{"formula": "BiSbSe3", "sg": "Pnma", "case": "(100) surface, 17.4 Å film", "xc": "HSE06@PBE", "computed E_g^dir [eV]": 1.495}
{"formula": "AlMn₂Zn", "sg": "P4/mmm", "case": "(110)-oriented surface, film thickness 5.8 Å", "xc": "PBEsol", "workfunction [eV]": 4.11}